Compound & Space group & System & Method & Remark & Result \\
\hline
amorphous mixed oxide of indium, gallium and zinc in the atomic proportions 3:2:1 & - & In atom (bonded to 5 O and 1 H; to 6 O without the defect; 1.90 Å from the defect) at interstitial H (charge -1; as H on metal; nearest metals In at 1.8 Å, In at 1.9 Å, Zn at 3.0 Å, In at 3.2 Å and Ga at 3.2 Å) & LAK on r2SCAN geometries & such values missed their lab check, which had only other elements; a learned potential made the glass; usually not the lowest form at this charge; includes a lasting rearrangement of the glass & indium-115 quadrupolar coupling C_Q 205 MHz \\
orthorhombic rhodium silicide & Pnma, No. 62 & Na diffusion via vacancies, Si-substitutional, in a pair with V_Si, axes chosen so that c > a > b, rich limits at Δμ$_i$ = 0 or zero vacancy formation energy, whichever is reached first, without other compounds & PBEsol on r2SCAN geometries & the same calculation in r2SCAN missed its lab check; diffusion in real samples may be far faster & activation energy of diffusion with equilibrium vacancies, Rh-rich 2.20 eV; activation energy of diffusion with equilibrium vacancies, Si-rich 3.97 eV \\
reaction ZrCl$_4$(AsH$_3$)(g) + e⁻ → ZrCl$_4$⁻(g) + AsH$_3$⁺(g) + e⁻ & - & - & CCSD(T)//ωB97X-D3(BJ) & not checked against measurements & thermodynamic threshold energy at 0 K 8.40 eV \\
TiAlN2 & I41/amd & B migration by the interstitial mechanism, on the way B takes a site of N and pushes that atom out, at the highest saddle for diffusion in three dimensions, B next to 2 N and 1 Al & DFT-r2SCAN & rough, from a coarse k-mesh & defect relaxation volume 12.1 Å^3 \\
otherwise H-terminated Si(110) & - & band of the antisymmetric C-H stretch of CH3 bonded to Ge (2 modes per cell) at the reacting site before the step CH3* + H* → CH4(g) (at two bonded surface atoms (Ge-CH3 and Ge-H)), 1.3 nm² supercell & r2SCAN+rVV10 & - & mean length of the bonds involved in the stretch 1.090 Å; longitudinal Cartesian force constant between the bonded atoms 31.2 eV/Å² \\
clean GaAs(110) surface under +1.5% in-plane strain & - & reaction Ga(CH3)3(g) → Ga(CH3)2* + CH3* (dissociative adsorption; Ga(CH3)2 goes to the As atom and CH3 to the Ga atom) at two bonded surface atoms (bare Ga and bare As), surface cell area 1.39 nm² & r2SCAN+rVV10 & - & ΔZPE_ads before reaction 0.03 eV; zero-point correction to ΔE$_{rxn}$, from the separated reactants to the product 0.05 eV \\
β-Si3N4(0001) with 6.0 NH2 and 6.0 NH per nm² & - & band of the N-H stretch of weakly hydrogen-bonded NH bonded to two Si (mixed with the antisymmetric N-H stretch of weakly hydrogen-bonded NH2 bonded to Hf and Si; one mode per cell) at the reacting site after the step N-H* + Hf(NMe2)4 → N-Hf(NMe2)3* + HNMe2, 1.5 nm² cell & DFT-PBEsol & not checked against measurements; the product may have lower forms; rough, from few k-points & IR intensity per cell summed over both in-plane directions 120 km/mol \\
PH adsorbate on Al/Cu-terminated η2-CuAl(001) slab (axes b < c < a) & - & - & r2SCAN+rVV10//rev-vdW-DF2 & the same calculation in rev-vdW-DF2 missed its lab check & formation energy relative to PH$_3$(g) and H$_2$(g) -1.10 eV \\
indium zinc oxide (amorphous, 5 In per 1 Zn) & - & In atom (bonded to 5 O; to 6 O without the defect; 3.75 Å from the defect) at interstitial H (charge -1; as a hydroxyl; nearest metals In at 2.7 Å, In at 2.7 Å, In at 2.9 Å, In at 3.3 Å and In at 3.3 Å) & DFT-r2SCAN & such values missed their lab check, which had only other elements; a learned potential made the glass; metals trap two of the electrons, and in HSE06 such forms are almost never as stable as charge +1; includes a lasting rearrangement of the glass; the sign means little, as η is near 1 & indium-115 quadrupolar coupling C_Q -291 MHz; quadrupolar asymmetry 0.90 \\
amorphous mixed oxide of indium, gallium and zinc in the atomic proportions 1:4:1 & - & O atom (bonded to 1 In and 2 Ga at 1.99 to 2.11 Å), defect-free quenched configuration #8 & LAK on r2SCAN geometries & such values missed their lab check; a learned potential made the glass & ¹⁷O quadrupolar coupling constant C_Q 3.23 MHz \\
amorphous mixed oxide of indium, gallium and zinc in the atomic proportions 2:1:3 & - & In atom (bonded to 5 O; 3.01 Å from the defect) at interstitial H (charge -1; as H on metal; nearest metals In at 1.9 Å, In at 2.0 Å, In at 3.0 Å, Zn at 3.5 Å and Zn at 3.6 Å) & HSE06 on r2SCAN geometries & such values missed their lab check, which had only other elements; a learned potential made the glass; usually not the lowest form at this charge; includes a lasting rearrangement of the glass; the sign means little, as η is near 1 & indium-115 quadrupolar coupling C_Q -210 MHz \\
BPSG with an atomic ratio B:P:Si = 3:2:14 (modeled as Si$_{28}$B$_6$P$_4$O$_{75}$) & - & reaction Si-O + CH3OH → Si-OCH3 + H-O of one molecule with one Si-O bond, for a single site chosen for its low-energy transition state, bond length 1.66 Å, the Si under attack bound to 4 O and the departing O to 1 P and 1 Si at 123° to that bond & transition-state theory on r2SCAN+rVV10 & not checked against measurements; the glass is a bond-switching model; other bonds change too; rough, as the saddle's unstable mode wasn't resolved; includes a lasting rearrangement of the glass; a higher saddle may lie on the way; no tunnelling or back reaction & decadic logarithm of the rate in s⁻¹, normalised per bond, with the dissolved molecules in equilibrium with 1 bar of gas at 400 °C 3.0; decadic logarithm of the rate in s⁻¹, normalised per bond, with the dissolved molecules in equilibrium with 1 bar of gas at 900 °C 3.5 \\